At the DFT-PBEsol level, NbCo2Al (P4/mmm) shows a V/N of 12.5 A^3/atom.

At the r²SCAN+D3(BJ) level, Sn4GeS4Se6 (P3m1, No. 156) shows a V/N of 24.2 A^3/atom.